Task: estimate the CCSD(T) with measured sublimation enthalpies result for the overall reaction Mo(CH2CHCHCH2)3(g) + 8 O3(g) → Mo(s) + 12 CO2(g) + 9 H2(g).
Answer: 298 K reaction enthalpy -64.69 eV

Task: estimate the CCSD(T) with measured sublimation enthalpies result for the reaction Ru(cod)(CO)3(g) + 8 (CH3)2NNH2(g) → Ru(s) + 8 CH3NCH2(g) + 8 HCN(g) + 3 CO(g) + 14 H2(g) (cod: 1,5-cyclooctadiene).
Answer: 298 K reaction enthalpy 11.16 eV

Q: What does ωB97M(2) with measured sublimation enthalpies give for the reaction Ir(MeCp)(cod)(g) + 14 (CH3)2NNH2(g) → Ir(s) + 14 CH3NCH2(g) + 14 HCN(g) + 47/2 H2(g) (cod: 1,5-cyclooctadiene) (remark: the same calculation in ωB97M-V missed its lab check)?
A: The 298 K reaction enthalpy is 19.29 eV.

Task: estimate the ωB97M(2) with measured sublimation enthalpies result for the reaction Rh(hfac)(CO)2(g) + 4 H2(g) → Rh(s) + 3/2 CF3CHO(g) + 5/2 CO(g) + 3/2 CH4(g) + 3/2 HF(g) (hfac: hexafluoroacetylacetonate) (remark: the same calculation in ωB97M-V missed its lab check).
Answer: 298 K reaction enthalpy -0.78 eV